First-principles data

r²SCAN, of the electrons alone, at long wavelengths gives BaTa2O3(AsO4)2 (R32) an optical refractive index of 1.916 and a Δn of 0.064.
r²SCAN, of the electrons alone gives silver indium sulfide (R-3m) an optical refractive index of 3.074 and a Δn of 0.008. In experiments on AgInS2 (chalcopyrite, I-42d), the refractive index is 2.5.
r²SCAN, of the electrons alone, at long wavelengths predicts that ordered Rb0.5Li0.5F (I-42d) has an optical refractive index of 1.430 and a Δn of 0.004.
r²SCAN, of the electrons alone predicts that Li2TlInO4 (I-4m2) has an optical refractive index of 2.222 and a Δn of 0.087.
r²SCAN, of the electrons alone, at long wavelengths gives K2NbO3(OH) (Pc) an optical refractive index of 1.852 and a Δn of 0.222.
r²SCAN, of the electrons alone, at long wavelengths gives silver copper sulfide (Cmcm) an optical refractive index of 3.161 and a Δn of 0.422.
r²SCAN, of the electrons alone, at long wavelengths predicts that Ti2NbO2N3 (Cmc21) has an optical refractive index of 3.065 and a Δn of 0.765.
r²SCAN, of the electrons alone, at long wavelengths gives sodium carbonate (C2/c) an optical refractive index of 1.419 and a Δn of 0.122. Experiment gives Na2CO3 (phase not stated) a refractive index of 1.535 (single value).
r²SCAN, of the electrons alone, at long wavelengths gives sodium tetrafluoroaluminate (P21/c) an optical refractive index of 1.365 and a Δn of 0.011.
r²SCAN, of the electrons alone, at long wavelengths gives lead uranate (R-3m) an optical refractive index of 2.675 and a Δn of 0.020.
r²SCAN, of the electrons alone, at long wavelengths predicts that NiGeS (R3) has an optical refractive index of 5.112 and a Δn of 0.145.
r²SCAN, of the electrons alone, at long wavelengths predicts that rubidium vanadium molybdenum oxide (RbVMoO6) (Cc) has an optical refractive index of 2.210 and a Δn of 0.130.
r²SCAN, of the electrons alone, at long wavelengths predicts that λ-Ta2O5 (Pbam) has an optical refractive index of 2.306 and a Δn of 0.326. When Ta2O5 (phase not stated) is measured, the refractive index is 2.28 (at 400 nm).
PBEsol, of the electrons alone, at long wavelengths predicts that Sr2PdTiO6 (C2/m) has an optical refractive index of 2.955 and a Δn of 0.046.
r²SCAN, of the electrons alone, at long wavelengths gives zircon lutetium orthovanadate an optical refractive index of 2.035 and a Δn of 0.179.
r²SCAN, of the electrons alone, at long wavelengths predicts that barium hexafluorogermanate (R-3m) has an optical refractive index of 1.500 and a Δn of 0.027.
r²SCAN, of the electrons alone, at long wavelengths gives yttrium cadmium gold selenide (YCd2AuSe4) (P-3m1) an optical refractive index of 2.447 and a Δn of 0.198.
r²SCAN, of the electrons alone, at long wavelengths predicts that TlCuTe (Pnma) has an optical refractive index of 3.629 and a Δn of 0.312.
r²SCAN, of the electrons alone, at long wavelengths gives lanthanum copper oxytelluride (P4/nmm) an optical refractive index of 2.830 and a Δn of 0.209.
r²SCAN, of the electrons alone, at long wavelengths gives ordered Ba0.5Ca0.5F2 (Cmc21) an optical refractive index of 1.477 and a Δn of 0.025.
r²SCAN, of the electrons alone gives RbSbS2 (C2/c) an optical refractive index of 2.150.
r²SCAN, of the electrons alone, at long wavelengths predicts that lithium calcium silver phosphide (LiCa2AgP2) (Pnma) has an optical refractive index of 3.010 and a Δn of 0.026.
r²SCAN, of the electrons alone, at long wavelengths gives sodium tetrachloroiodate (P4/mbm) an optical refractive index of 1.849 and a Δn of 0.253.
r²SCAN, of the electrons alone gives Sn2TeI2 (P-3m1) an optical refractive index of 3.205 and a Δn of 1.029.
r²SCAN, of the electrons alone gives TlAcSe2 (P63/mmc) an optical refractive index of 2.526 and a Δn of 0.045.
r²SCAN, of the electrons alone, at long wavelengths predicts that LiMgSCl (Pmc21) has an optical refractive index of 1.743 and a Δn of 0.061.
r²SCAN, of the electrons alone gives LiSnP (P63mc) an optical refractive index of 3.223 and a Δn of 0.455.
r²SCAN, of the electrons alone predicts that lithium strontium nitride (LiSrN) (P42/mmc) has an optical refractive index of 2.422 and a Δn of 0.226.
r²SCAN, of the electrons alone, at long wavelengths predicts that RbHgGeF7 (Cmcm) has an optical refractive index of 1.454 and a Δn of 0.098.
r²SCAN, of the electrons alone, at long wavelengths predicts that α-magnesium pyrophosphate (P21/c) has an optical refractive index of 1.610 and a Δn of 0.018. Experimentally, it has a refractive index of 1.602.
r²SCAN, of the electrons alone, at long wavelengths gives calcium pyrovanadate (C2/m) an optical refractive index of 1.867 and a Δn of 0.087.
r²SCAN, of the electrons alone, at long wavelengths gives K3LuAs2O8 (P-3m1) an optical refractive index of 1.684 and a Δn of 0.004.